DFT (r2SCAN) run on SnPt7 [Fm-3m, #225], Ni_Pt (next to 12 Pt), 1 out of 28 (remark: doubtful) finished: total magnetization of the cell = 3.294 μB
AM05 run on Tl2KBr3 [C2/m, #12], Te_Br (site 2 of 2), 1 out of 15 finished: total magnetization of the cell = 1 μB, largest local spin magnetic moment μ_spin = 0.479 μB